4H-SiC in P63mc, (10-10) surface, 5.4 Å film, hydrogen-capped by HSE06@PBE → calculated energy gap 4.20 eV [observed: bulk SiC (4H, P63mc): band gap 3.2 eV (300 K)]
YSc2In2N5 in C2/m, (110) surface, 9.4 Å film by r2SCAN → VBM depth below vacuum 4.10 eV
Ni2SbPS6 in P31m, neutral Sb on the Ni site (SbNi), 30-atom cell, from the pure elements by PET-OMat-S (machine-learned potential) (remark: doubtful: it includes the strain energy of another functional's geometry) → formation energy 1.18 eV
(110) CdO surface in F-43m, 10.9 Å film by HSE06 → VBM depth below vacuum 6.57 eV
GaAlN2 in Cm, Si substituting for Al (site 2 of 3), 1 in 9 by WC (remark: doubtful: it includes the strain energy of another functional's geometry) → energy of substitution 2.55 eV
(001) CsAlBr4 surface in Pnma, 10.3 Å film by PBE → E_vac − E_CBM 2.67 eV
GeSi5N8 in R-3m, neutral N vacancy (VN) (next to 1 Ge and 3 Si), 28-atom cell, from the pure elements by MACE-MPA-0 (machine-learned potential) → formation energy 4.11 eV
HfO2 in P-3m1, sheet, 1 layer by LDA → VBM depth below vacuum 8.24 eV
ScInSiGeO7 in P1 by r2SCAN → calculated energy gap 3.76 eV
YTaO4 in F222 by PBE → unit-cell edge length a 5.681 Å, b-axis length 5.682 Å, lattice constant c 11.15 Å, theoretical density 6.162 g/cm^3, avg. NN distance r_NN 2.028 Å, average nearest-neighbor distance around Ta (CN = 6) 2.013 Å [observed: YTaO4 (phase not stated): density 7.5 g/cm³ (Nb-activated phosphor)]
SiTe2 in I-42d, (110) surface, 15.5 Å film by PBE0@PBE → calculated direct gap E_g,dir 2.358 eV
CuGaW2O8 in C2/c by PBEsol → formation energy from the elements -1.89 eV/atom
BiSb3O4Br4 in I4mm by PBE+D3(BJ) → directionally averaged hole effective mass (harmonic mean) 0.897 m₀, frequency of the highest optical mode at Γ in the computed cell 489.8 cm-1, ΔE_mix vs. P4/nmm BiOBr and P4/nmm SbOBr -6.445 meV/atom
HfGeO4 in P21/m by MACE-MPA-0+D3(BJ) (machine-learned potential) → Hill shear modulus 42.21 GPa, Hill Young's modulus E_H 109.7 GPa, frequency of the highest optical mode at Γ in the computed cell 849.2 cm-1, ν (Hill average) 0.299, polycrystalline longitudinal sound velocity 4.356 km s⁻¹, S-wave velocity of the polycrystalline material 2.332 km s⁻¹
geikielite (MgTiO3) in R-3, Mg-site Sb (SbMg), 1 in 8 by r2SCAN → net spin magnetic moment per cell 1 μ_B, largest atomic spin magnetic moment 0.124 μ_B
Li6PtPb2 in P-62m, Sb substituting for Pb, 1 in 6 by MACE-MPA-0 (machine-learned potential) → energy of substitution -0.81 eV